CsBi(CO3)2 (C2/c) by DFT-HSE06 -> calculated smallest direct gap 5.83 eV, calculated E$_g$ (with SOC) 4.85 eV, calculated smallest direct gap including spin–orbit coupling (SOC) 4.86 eV
Tl2VHCl6 (P21/c) by DFT-HSE06 -> calculated smallest direct gap 2.57 eV, calculated E$_g$ (with SOC) 2.51 eV